{"formula": "rhombohedral Pt3PO4F3", "sg": "R3", "xc": "vdW-DF-cx", "calculated minimum direct energy gap [eV]": 0.796}
{"formula": "tetragonal GeSi5", "sg": "I-4m2", "xc": "PBE", "remark": "without LO-TO splitting", "highest-frequency Γ mode without LO–TO splitting [cm-1]": 488}
{"formula": "Sr2Ti2O3Se3", "sg": "Cmmm", "xc": "PBE", "calculated VBM–CBM gap [eV]": 0.00}
{"formula": "tetragonal LaNbO4 (lanthanum orthoniobate)", "sg": "P-4m2", "case": "same cell size and shape as YNbO4", "xc": "PBEsol", "hole effective mass m_h* harmonically averaged over directions [mₑ]": 1.173}
{"formula": "molybdic oxide-II", "case": "under uniaxial strain of +1.6% in the [010] direction, other dimensions fixed", "xc": "r²SCAN+rVV10", "remark": "without LO-TO splitting", "highest-frequency Γ mode without LO–TO splitting [cm-1]": 1046, "experiment": "unstrained MoO3 (Pnma): highest zone-centre phonon = 996 cm⁻¹ (298 K, b_u Mo-O1 stretch, infrared spectroscopy)"}
{"formula": "monoclinic InGaBN3", "sg": "Cm", "xc": "GW (G0W0 from PBE)", "calculated VBM–CBM gap [eV]": 2.25}
{"formula": "Ga2PAs", "sg": "P3m1", "xc": "GFN1-xTB (tight binding)", "volume [Å^3/atom]": 23.2}
{"formula": "Li4CaMgSi2", "sg": "R3m", "case": "+1% biaxial strain in the (0001) plane", "xc": "PBEsol", "strain along the (0001) plane normal [%]": -3.553}
{"formula": "monoclinic Li2Mn2CoO8", "sg": "C2/m", "case": "biaxially strained by +2% in the (001) plane, cell otherwise fixed", "xc": "PBEsol", "remark": "doubtful", "total magnetic moment per atom [μ_B/atom]": 0.23}
{"formula": "hexagonal NbSiC2", "sg": "P63mc", "xc": "PBE", "E_f [eV/atom]": 0.10}
{"formula": "Nb2O5", "sg": "Pmmn", "xc": "PBE", "energy per atom referenced to the I4/mmm structure [meV atom⁻¹]": -111.5}
{"formula": "Ti3Mn", "sg": "Cmmm", "xc": "PBE", "D(E) averaged from about 0.2 eV below to about 0.2 eV above E_F [states/eV per atom]": 1.487, "average v_F [10⁵ m/s]": 2.238}